Within ωB97X-D3(BJ), gaseous WOCl4(C2H4) (name: tetrachloro(ethylene)oxotungsten) is found to have a smallest angle subtended at tungsten by two bonded chlorine atoms of 88 °, a max. bond angle Cl-W-Cl of 163 °, a min ∠Cl-W-O of 98 ° and a largest chlorine–tungsten–oxygen bond angle of 102 °.